tetragonal YCo$_2$Ge$_2$ (I4/mmm)
functional: PBE
calculated bandgap: 0.00 eV

rhombohedral In$_3$ScO$_6$ (R$\bar{3}$), R$\bar{3}$ ordering, 12% unlike pairs
functional: SCAN
remark: doubtful: it includes the strain energy of another functional's geometry
relative energy vs. R3 ordering: -6.185 meV/atom

orthorhombic ordered W$_{0.25}$Mo$_{0.75}$ (Cmmm), uniaxial [010] strain of -4.5%
functional: r2SCAN
remark: without LO-TO splitting
ω$_{max}$(Γ): 267 cm-1

rhombohedral Li$_2$Sn$_2$C$_3$ (R3m), (0001) biaxial strain, ε = +1.6%
functional: PBE
density of states N(E) averaged over approximately E$_F$ ± 0.2 eV: 0.369 states/eV per atom
strain energy per atom: 4.542 meV/atom
⟨σ$_∥$⟩ (tension positive): 2.886 GPa

orthorhombic AuAg$_2$Sn$_3$ (Fmm2), uniaxial [100] strain of -2%
functional: PBE
density of states N(E) averaged over approximately E$_F$ ± 0.2 eV: 0.344 states/eV per atom

trigonal ordered InP$_{0.5}$Sb$_{0.5}$ (P3m1)
functional: LDA
a: 4.330 Å
cell length c: 7.161 Å
density ρ: 5.461 g/cm³
mean distance to the closest neighbouring atom: 2.600 Å
d$_{min}$(Sb–first shell): 2.729 Å
longest Sb–X distance (X = first-shell neighbor): 2.797 Å

cubic perovskite CaZrO$_3$
functional: LDA
conduction-band effective mass: 0.49 m_e

α-quartz BeF$_2$
functional: PBE
total (electronic + ionic) dielectric constant: 3.5

In2GaAl2Sb5 (Imm2)
functional: PBEsol
a: 4.453 Å
b-axis lattice constant: 22.22 Å
cell length c: 6.298 Å
density ρ: 5.128 g/cm³
mean distance to the closest neighbouring atom: 2.691 Å

ordered Mg$_{0.5}$Cd$_{0.5}$Cl$_2$, atomically thin sheet, in-plane uniaxial ε = +1%, ⊥ shortest lattice translation
functional: PBE+D3(BJ)
calculated bandgap: 4.46 eV

orthorhombic Na$_3$BiO$_4$ (Cmmm), (001) biaxial strain, ε = -2.4%
functional: PET-OMat-S (machine-learned potential)
lowest ω$_{opt}$(Γ) (< 0 if imaginary): 85.18 cm-1

Ti$_2$InN MAX phase, at p = 9 GPa
functional: PBEsol
(V − V$_0$)/V$_0$: -5.149 %

orthorhombic AlB$_3$As$_4$ (Imm2), at p = 3 GPa
functional: r2SCAN+D3(BJ)
remark: doubtful: the average over energy may be far from the value at the Fermi level itself, and can even change the other way
density of states N(E) averaged over approximately E$_F$ ± 0.4 eV: 0.139 states/eV per atom

tetragonal ordered Cu$_3$Ta$_{0.5}$Nb$_{0.5}$Te$_4$ (P$\bar{4}$2m), (110) biaxial strain, ε = +0.8%
functional: PBEsol
a: 5.869 Å
cell length c: 11.81 Å
density ρ: 6.842 g/cm³
mean distance to the closest neighbouring atom: 2.587 Å
d$_{min}$(Nb–first shell): 2.642 Å
longest Nb–X distance (X = first-shell neighbor): 2.958 Å

hexagonal Lu$_2$GaScS$_6$ (P$\bar{6}$m2)
functional: MACE-MPA-0 (machine-learned potential)
ΔH$_f$: -1.55 eV/atom

Ba2TiNbS6 (P-3m1), -0.8% uniaxial strain along [1-100]
functional: PBEsol
volume per atom: 22.3 Å³/atom